DFT results

Compound; Symmetry; Case; Theory; Remark; Result
MgCu2F12; P-4m2; at 0.5 GPa; optB88-vdW; doubtful: the gap is so narrow that the bands may be inverted; reciprocal of the direction-averaged inverse hole effective mass 1.985 m₀
CsMg3ZnPAs2; Pmm2; -1% biaxial strain in the (010) plane; GGA-PBEsol; -; "reciprocal of the direction-averaged inverse hole effective mass 0.375 m₀; optical transition energy (median) 3.817 eV; ΔE vs. the undeformed cell 1.275 meV per atom; mean biaxial stress (tension positive) -0.794 GPa"
CO₂-III; Cmce, #64; at 2 GPa; rev-vdW-DF2; -; reciprocal of the direction-averaged inverse hole effective mass 2.490 m₀
O; Cmme, #67; -; r²SCAN+D3(BJ); doubtful; reciprocal of the direction-averaged inverse hole effective mass 1.783 m₀
NaBa₂Sr₂B₃N₆; Fmmm, #69; on the lattice of NaSr2Pb2B3N6; revTPSS; -; reciprocal of the direction-averaged inverse hole effective mass 0.731 m₀
Ca₄AgAuO₆; Cmcm, #63; at 20 GPa; r²SCAN; doubtful; reciprocal of the direction-averaged inverse hole effective mass 0.741 m₀
Kr; Fm-3m; -; MS1; doubtful; reciprocal of the direction-averaged inverse hole effective mass 2.916 m₀
AgCuAl₂S₄; I-42m, #121; at 10 GPa; r²SCAN; -; reciprocal of the direction-averaged inverse hole effective mass 0.651 m₀
Al₅As₄Bi; I-4, #82; -; GGA-PBEsol; -; "reciprocal of the direction-averaged inverse hole effective mass 0.205 m₀; Hill shear modulus 35.34 GPa; E_VRH 89.81 GPa; elastic constant C11 105.0 GPa; elastic constant C12 41.38 GPa"
NaPbRhH6; F-43m; -; r²SCAN; -; reciprocal of the direction-averaged inverse hole effective mass 1.086 m₀
Ba2Zn2PBiO; Cm; -; r²SCAN; -; reciprocal of the direction-averaged inverse hole effective mass 0.214 m₀
C32H34N2O2S2; P-1; at 3 GPa; r²SCAN+rVV10; doubtful; reciprocal of the direction-averaged inverse hole effective mass 8.117 m₀
C₃H₁₂AlN; R3m, #160; -; rVV10; doubtful; reciprocal of the direction-averaged inverse hole effective mass 3.197 m₀
MgCd₄S₃Se₂; R3m, #160; -; r²SCAN; -; reciprocal of the direction-averaged inverse hole effective mass 0.449 m₀
Sr2ZrPtO6; I4/m; -; GGA-PBEsol; doubtful; reciprocal of the direction-averaged inverse hole effective mass 1.828 m₀
PbCdF₄; P4/mmm, #123; -; GGA-PBEsol; -; "reciprocal of the direction-averaged inverse hole effective mass 2.259 m₀; Hill shear modulus 24.75 GPa; E_VRH 68.11 GPa; polycrystalline Poisson's ratio ν (Hill average) 0.376; polycrystalline longitudinal elastic wave velocity v_l 4.121 km s⁻¹"
ScHSSe; Cmc2₁, #36; +2% biaxial strain in the (010) plane; r²SCAN+rVV10; doubtful; reciprocal of the direction-averaged inverse hole effective mass 0.542 m₀
Cl; Cmce, #64; at 3 GPa; r²SCAN; doubtful; reciprocal of the direction-averaged inverse hole effective mass 1.265 m₀
monoclinic CaSi₂O₅; -; -; r²SCAN; doubtful; reciprocal of the direction-averaged inverse hole effective mass 2.439 m₀
As₃N₅; C2/c, #15; -; GGA-PBEsol; -; reciprocal of the direction-averaged inverse hole effective mass 0.967 m₀
Be₂SSe; I-42d, #122; -2% biaxial strain in the (100) plane; TASK; -; reciprocal of the direction-averaged inverse hole effective mass 0.483 m₀
CsRb2ReO4; I-42m; -; TASK; doubtful; reciprocal of the direction-averaged inverse hole effective mass 5.302 m₀
Cs₂Cu₂HfTe₄; C222, #21; -; TASK; -; reciprocal of the direction-averaged inverse hole effective mass 1.222 m₀
KNbO3; Amm2; at 10 GPa; AM05; doubtful; reciprocal of the direction-averaged inverse hole effective mass 1.415 m₀
In₅P₃As₂; C2, #5; -; r²SCAN; -; reciprocal of the direction-averaged inverse hole effective mass 0.113 m₀
LaLuO₃; P3m1, #156; -0.8% biaxial strain in the (11-20) plane; r²SCAN; -; reciprocal of the direction-averaged inverse hole effective mass 1.230 m₀
CsInSnF6; P312; -; PBEsol+D3(BJ); doubtful: it relaxed to a cell whose proportions differ from the given one's by over 8%; reciprocal of the direction-averaged inverse hole effective mass 3.054 m₀
AgMgPS₂O₂; C2, #5; -; LAK; -; reciprocal of the direction-averaged inverse hole effective mass 1.109 m₀
CsRb₃P₂Br₁₀; Pmm2, #25; -; r²SCAN+D4; -; reciprocal of the direction-averaged inverse hole effective mass 1.734 m₀
SiCl₂F₃I; Cmce, #64; at 0.5 GPa; r²SCAN+D3(BJ)-ATM; -; reciprocal of the direction-averaged inverse hole effective mass 1.317 m₀
Na₅NpO₆; C2/m, #12; +2.25% biaxial strain in the (100) plane, other dimensions held; r²SCAN+D3(BJ)+SOC; doubtful; reciprocal of the direction-averaged inverse hole effective mass 6.732 m₀
Li₁₄P₂N₆O₃; P-3, #147; +2.4% biaxial strain in the (0001) plane, other dimensions held; GGA-PBEsol; doubtful; reciprocal of the direction-averaged inverse hole effective mass 2.592 m₀